{"compound": "ferroelectric orthorhombic (Pca2_1) Hf0.5Zr0.5O2(001) sandwiched between RuAl(110) electrodes under short-circuit conditions", "system": "8 cation planes thick, ordered alloy, CsCl-type RuAl strained to fit the film, abrupt single-domain model, polarization counted from cubic fluorite, with 1/2 O added and 1/2 H added for each outermost cation at its top interface, polarized toward the top interface", "method": "r2SCAN+rVV10", "remark": "not checked against measurements; includes any change in the interface's reconstruction", "interface hydroxylation energy per OH relative to the stoichiometric interface, from O2 and H2 at 0 K, uncorrected [eV per OH added]": -4.54}
{"compound": "short-circuited Mo(110)/ZrO2(001)/Mo(110) capacitor with a polar Pca2_1 film", "system": "8 cation planes thick, bcc Mo strained to fit the film, abrupt single-domain model, polarization counted from cubic fluorite, with 1/2 O added and 1/2 H added for each outermost cation at its top interface, polarized toward the top interface", "method": "PBEsol on r2SCAN+rVV10 geometries", "remark": "not checked against measurements; includes any change in the interface's reconstruction", "interface hydroxylation energy per OH relative to the stoichiometric interface, from O2 and H2 at 0 K, uncorrected [eV per OH added]": -4.58}
{"compound": "short-circuited Ir/o-Hf0.5Zr0.5O2/Ir heterostructure (polar Pca2_1 phase, all layers (111)-oriented)", "system": "6 cation planes thick, ordered alloy, fcc Ir strained to fit the film, abrupt single-domain model, polarization counted from cubic fluorite, with 1/2 O added and 1/2 H added for each outermost cation at its top interface, polarized toward the top interface", "method": "r2SCAN+rVV10", "remark": "not checked against measurements; includes any change in the interface's reconstruction", "interface hydroxylation energy per OH relative to the stoichiometric interface, from O2 and H2 at 0 K, uncorrected [eV per OH added]": -2.82}